Calculated properties

Within r2SCAN meta-GGA, orthorhombic Cd2HgSTe2 [Imm2] (uniaxially strained by +0.8% along [001]) is found to have a longest distance from Te to its first shell of neighbours of 2.824 Å and a mean transverse strain of -0.290 %. orthorhombic ordered InTe0.5S0.5 [Fmmm] (under 4 GPa) was studied in DFT (PBEsol), where its longest distance from Te to its first shell of neighbours equals 2.797 Å and its change in volume equals -12.08 %.